Computed values

atomic F adsorbed on bare NiSi(010), in the setting Pnma, whose b is the shortest axis, coverage 0.89 per nm²
functional: r²SCAN+rVV10
remark: the thin slab distorts; the surface is metastable, as it has a lower form
d_min(F_ads-Si_surf): 1.61 Å

atomic F adsorbed on Si-terminated tetragonal MoSi2(112) precovered with 9.7 F per nm², 1.24 nm² cell
functional: rev-vdW-DF2
remark: the surface itself rearranges; may include a further rebuilding of the surface
d_min(F–Si), adsorbate F to surface Si: 1.61 Å

atomic F adsorbed on Si(111), with one OH on each top Si atom, coverage 0.87 per nm²
functional: r²SCAN+rVV10
remark: an idealized termination; a bond of the surface opens
d_min(F_ads-Si_surf): 1.62 Å